Computed values

HSE predicts that CrCoPt6 (P4mm) has a density of states within about 0.4 eV of the Fermi level of 0.633 states/eV per atom and a largest spin moment on one atom of 3.190 μB. vdW-DF3-opt2 gives SiAl2C (R-3m) a density of states within about 0.2 eV of the Fermi level of 0.184 states/eV per atom and a mean Fermi velocity of 10.74 10⁵ m/s. GGA-PBEsol predicts that Sc4RuNi2Zn (R-3m) has an elastic constant C33 of 187.9 GPa, an elastic constant C44 of 53.45 GPa, a Poisson's ratio (Hill average) of 0.301, a longitudinal speed of sound in a polycrystal of 5.565 km/s, a transverse speed of sound in a polycrystal of 2.969 km/s and an elastic Debye temperature of 391.1 K. r²SCAN predicts that HgZn4S2Te3 (R3m) (+1% biaxial strain in the (0001) plane, other dimensions held) has a computed band gap of 0.00 eV.